{"formula": "LiGaS2", "sg": "Pna21", "experiment": "density = 2.94 g/cm³ (calculated X-ray density)", "xc": "r2SCAN+rVV10", "density [g/cm³]": 2.95, "energy above competing phases [meV/atom]": -97, "cohesive energy [eV/atom]": 3.89}
{"formula": "AcCuC", "sg": "C2/m", "xc": "r2SCAN", "density [g/cm³]": 8.01, "energy above competing phases [meV/atom]": 54, "cohesive energy [eV/atom]": 5.17, "states at Fermi level [per eV per atom]": 0.50}
{"formula": "monoclinic WMo2O9", "sg": "P21/m, No. 11", "xc": "r2SCAN+rVV10", "density [g/cm³]": 5.84, "energy above competing phases [meV/atom]": 43, "cohesive energy [eV/atom]": 5.97}
{"formula": "KAgCa2Cl6", "sg": "Pmc21", "xc": "r2SCAN+rVV10", "density [g/cm³]": 2.81, "energy above competing phases [meV/atom]": 31, "cohesive energy [eV/atom]": 3.90}
{"formula": "TaVO5", "sg": "Pnma", "xc": "r2SCAN+rVV10", "density [g/cm³]": 4.53, "energy above competing phases [meV/atom]": -14, "cohesive energy [eV/atom]": 6.76}
{"formula": "rhombohedral Ba2Rh3Ir", "sg": "R-3m, No. 166", "xc": "r2SCAN", "density [g/cm³]": 10.57, "cohesive energy [eV/atom]": 4.72, "states at Fermi level [per eV per atom]": 0.821}
{"formula": "cubic ScPd", "sg": "Pm-3m, No. 221", "xc": "r2SCAN+rVV10", "density [g/cm³]": 7.11, "energy above competing phases [meV/atom]": -69, "cohesive energy [eV/atom]": 5.23, "states at Fermi level [per eV per atom]": 0.59}
{"formula": "tetragonal K3VO4·2H2O", "sg": "I-42d, No. 122", "xc": "r2SCAN", "density [g/cm³]": 2.36, "energy above competing phases [meV/atom]": 11, "cohesive energy [eV/atom]": 4.21}
{"formula": "monoclinic Ca3NdNi4", "sg": "Pm, No. 6", "xc": "r2SCAN", "density [g/cm³]": 4.76, "energy above competing phases [meV/atom]": 41, "states at Fermi level [per eV per atom]": 0.61}
{"formula": "Ir5Ga4Sn", "sg": "P4/mmm", "xc": "r2SCAN", "density [g/cm³]": 15.53, "energy above competing phases [meV/atom]": 66, "cohesive energy [eV/atom]": 5.35, "states at Fermi level [per eV per atom]": 0.18}
{"formula": "monoclinic B2SeS", "sg": "Cm, No. 8", "xc": "rev-vdW-DF2", "density [g/cm³]": 3.68, "energy above competing phases [meV/atom]": 15}
{"formula": "W2ReSi6", "sg": "Immm", "xc": "PBEsol", "density [g/cm³]": 10.07, "states at Fermi level [per eV per atom]": 0.24}
{"formula": "cubic ZrCu2Cd", "sg": "Fm-3m, No. 225", "xc": "PBE", "density [g/cm³]": 8.35, "energy above competing phases [meV/atom]": -13, "cohesive energy [eV/atom]": 3.67, "states at Fermi level [per eV per atom]": 0.37}
{"formula": "rhombohedral Co2NiCu", "sg": "R-3m, No. 166", "xc": "r2SCAN", "density [g/cm³]": 9.19, "energy above competing phases [meV/atom]": 35, "cohesive energy [eV/atom]": 4.48, "states at Fermi level [per eV per atom]": 0.85}
{"formula": "Ba3AlN3", "sg": "P63/m", "xc": "r2SCAN", "density [g/cm³]": 4.92, "energy above competing phases [meV/atom]": 70, "cohesive energy [eV/atom]": 4.31}
{"formula": "rhombohedral Pr2Rh3Ge", "sg": "R-3m, No. 166", "xc": "r2SCAN", "density [g/cm³]": 9.79, "energy above competing phases [meV/atom]": 4, "states at Fermi level [per eV per atom]": 0.52}